DFT results

* AlAu4P10 in R3m, neutral aluminum-on-gold antisite (4-fold site), 30 atoms/cell: DFT (r2SCAN) average outward relaxation of the first-neighbor shell around the defect 0.046 Å, maximum displacement of a host atom from its unrelaxed position 0.121 Å
* NOSc2 in R-3m, neutral scandium vacancy, 28 atoms/cell: DFT (r2SCAN) average outward relaxation of the first-neighbor shell around the defect 0.145 Å, maximum displacement of a host atom from its unrelaxed position 0.158 Å
* Ag2Ca3P4Zn2 in P-3m1, neutral silver-on-phosphorus antisite (3-fold site), 33 atoms/cell: DFT (r2SCAN) average outward relaxation of the first-neighbor shell around the defect 0.110 Å, maximum displacement of a host atom from its unrelaxed position 0.131 Å
* Sr3TaTi2O9 in P-3m1, neutral Sr vacancy (site 1 of 2), 30-atom cell: DFT (r2SCAN) average outward relaxation of the first-neighbor shell around the defect 0.043 Å, maximum displacement of a host atom from its unrelaxed position 0.108 Å
* ordered Ga0.75Al0.25Se in P63mc, neutral selenium vacancy (site 4 of 4), 48 atoms/cell: r2SCAN+D3(BJ) average outward relaxation of the first-neighbor shell around the defect -0.332 Å, maximum displacement of a host atom from its unrelaxed position 0.333 Å
* Au2InMg7 in I4/mmm, neutral magnesium-on-gold antisite, 50 atoms/cell: DFT (r2SCAN) average outward relaxation of the first-neighbor shell around the defect 0.167 Å, maximum displacement of a host atom from its unrelaxed position 0.246 Å
* AlGaMnO4 in Cmcm, neutral aluminum-on-gallium antisite, 28 atoms/cell: DFT (r2SCAN) (remark: not the ground state) average outward relaxation of the first-neighbor shell around the defect -0.072 Å, maximum displacement of a host atom from its unrelaxed position 0.092 Å
* CoCrLa2O6 in R-3, neutral chromium vacancy, 40 atoms/cell: DFT-PBEsol average outward relaxation of the first-neighbor shell around the defect 0.028 Å, maximum displacement of a host atom from its unrelaxed position 0.212 Å
* CoFe4Mn3 in C2/m, neutral manganese vacancy (next to 4 Fe and 4 Mn), 32 atoms/cell: DFT (r2SCAN) (remark: doubtful: the cell may not be fully relaxed) average outward relaxation of the first-neighbor shell around the defect -0.169 Å, maximum displacement of a host atom from its unrelaxed position 0.263 Å
* Ga4GeSe7 in Pc, neutral germanium vacancy, 48 atoms/cell: DFT (r2SCAN) average outward relaxation of the first-neighbor shell around the defect 0.011 Å, maximum displacement of a host atom from its unrelaxed position 0.390 Å
* Sr5Tl3 in Fmmm, neutral Sr vacancy (site 1 of 3), 32-atom cell: DFT (r2SCAN) average outward relaxation of the first-neighbor shell around the defect 0.137 Å, maximum displacement of a host atom from its unrelaxed position 0.227 Å
* MoRu4Al3 in P4/mmm, neutral Ru vacancy, 32-atom cell: DFT (r2SCAN) average outward relaxation of the first-neighbor shell around the defect -0.048 Å, maximum displacement of a host atom from its unrelaxed position 0.064 Å
* Co6S8Sr in R-3, neutral cobalt vacancy, 30 atoms/cell: DFT (r2SCAN) average outward relaxation of the first-neighbor shell around the defect 0.037 Å, maximum displacement of a host atom from its unrelaxed position 0.191 Å
* Be12W in I4/mmm, neutral W vacancy, 52-atom cell: DFT (r2SCAN) average outward relaxation of the first-neighbor shell around the defect 0.031 Å, maximum displacement of a host atom from its unrelaxed position 0.065 Å
* TiCo2Cu in P4/mmm, neutral Co vacancy, 32-atom cell: DFT (r2SCAN) (remark: doubtful) average outward relaxation of the first-neighbor shell around the defect 0.009 Å, maximum displacement of a host atom from its unrelaxed position 0.082 Å
* La2AlSi in Pmc21, neutral Al-on-La antisite (7-fold site), 32-atom cell: DFT (r2SCAN) average outward relaxation of the first-neighbor shell around the defect 0.061 Å, maximum displacement of a host atom from its unrelaxed position 0.274 Å